Calculated properties

Ti (P6₃/mmc), Cl interstitial defect (Clᵢ), HCl/H₂ atmosphere at 1 bar per gas, in the absence of compound formation by RPBE on rescaled r2SCAN geometries (remark: not checked against measurements) => log₁₀ ceq (dissolved Cl atoms per host atom, T = 100 °C) -17.8, log₁₀ ceq (dissolved Cl atoms per host atom, T = 400 °C) -12.3, log₁₀ ceq (dissolved Cl atoms per host atom, T = 800 °C) -9.6
WC (P6̄m2), Cl interstitial defect (Clᵢ), kick-out configuration with Cl on the C site, in equilibrium with 1 bar HCl and 1 bar H₂, provided no compound precipitates by PBEsol on rescaled r2SCAN geometries (remark: not checked against measurements; the small cell strains the interstitial, raising its energy) => log₁₀ ceq (dissolved Cl atoms per host atom, T = 100 °C) -128.5, log₁₀ ceq (dissolved Cl atoms per host atom, T = 400 °C) -73.5, log₁₀ ceq (dissolved Cl atoms per host atom, T = 800 °C) -47.9
Ti₂N (P4₂/mnm), Cl interstitial defect (Clᵢ), kick-out configuration with Cl on the N site, in equilibrium with 1 bar HCl and 1 bar H₂, provided no compound precipitates by PBEsol on rescaled r2SCAN geometries (remark: not checked against measurements; the lowest interstitial has a host atom off its site, which may take a high barrier to reach; in the undisturbed crystal it would dissolve less, bind to vacancies more strongly and perhaps move faster) => log₁₀ ceq (dissolved Cl atoms per host atom, T = 100 °C) -35.5, log₁₀ ceq (dissolved Cl atoms per host atom, T = 400 °C) -21.9, log₁₀ ceq (dissolved Cl atoms per host atom, T = 800 °C) -15.5
WN (Pm3̄m), Cl interstitial defect (Clᵢ), Cl kicks out one N and occupies its site, Cl₂ partial pressure of 1 bar, neglecting compound formation by PBEsol on rescaled r2SCAN geometries (remark: not checked against measurements; the lowest interstitial has a host atom off its site, which may take a high barrier to reach; in the undisturbed crystal it would dissolve less, bind to vacancies much more strongly and perhaps move faster) => log₁₀ ceq (dissolved Cl atoms per host atom, T = 100 °C) -44.9, log₁₀ ceq (dissolved Cl atoms per host atom, T = 400 °C) -26.8, log₁₀ ceq (dissolved Cl atoms per host atom, T = 800 °C) -18.3
AlTi (P4/mmm), Cl interstitial defect (Clᵢ), in equilibrium with Cl₂ at 1 bar, compound phases excluded by PBEsol on rescaled r2SCAN geometries (remark: not checked against measurements; run without spin, though r2SCAN would give the crystal moments) => log₁₀ ceq (dissolved Cl atoms per host atom, T = 100 °C) -26.8, log₁₀ ceq (dissolved Cl atoms per host atom, T = 400 °C) -17.1, log₁₀ ceq (dissolved Cl atoms per host atom, T = 800 °C) -12.5
Ag (Fm3̄m), Cl interstitial defect (Clᵢ), in equilibrium with Cl₂ at 1 bar, compound phases excluded by RPBE on rescaled r2SCAN geometries (remark: not checked against measurements) => log₁₀ ceq (dissolved Cl atoms per host atom, T = 100 °C) -33.5, log₁₀ ceq (dissolved Cl atoms per host atom, T = 400 °C) -20.6, log₁₀ ceq (dissolved Cl atoms per host atom, T = 800 °C) -14.5